DFT results

Compound	System	Method	Remark	Relaxation volume (charge +2, Fermi level at the valence band top) [Å³]	Relaxation volume (charge +2, Fermi level at the conduction band bottom) [Å³]
corundum (Al2O3)	Al-site Ca next to O-site Cl, global-minimum configuration found for each charge state	DFT-HSE06	not checked against measurements	24.4	40.8